optPBE-vdW gives BaCoSe₂O₈ (R3̄) (spin-parallel state) a magnetic moment of 0.25 μB per atom.